- WC-type NbN [P-6m2]: GGA-PBE formation energy -1.17 eV/atom; vs measured: NbN (hexagonal): formation enthalpy -56.8 kcal/mol